Simulation summary

## α-cristobalite SiO2(101) slab bearing 4.9 single silanols (≡Si-OH) per square nanometer of surface, band of the O-H stretch of OH bonded to Hf and Si (one mode per cell) at the reacting site after the step Hf-O-H* + ZnEt2 → Hf-O-ZnEt* + C2H6 (earlier: HfCl4 binds at O-H and loses Cl as HCl, then H2O replaces the grafted group's Cl with OH, releasing HCl (three times)), slab model with a cell area of 1.6 nm²
rev-vdW-DF2 results
remark: such values missed their lab check in r2SCAN+rVV10; the product may have lower forms
harmonic wavenumber: 3557 cm-1

## hydroxylated monoclinic HfO2(001), with 7.6 bridging OH per nm², reaction O-H* + O-TiCl3* → (O)2TiCl2* + HCl (later ligand exchange; following O-H* + TiCl4 → O-TiCl3* + HCl; the grafted Ti is bonded to two O and one OH of the surface), 1.06 nm² cell
rev-vdW-DF2//r²SCAN+rVV10 results
remark: not checked against measurements
reaction energy (to the separated products): 1.97 eV
reaction energy (to the separated products, at the best site found): 0.79 eV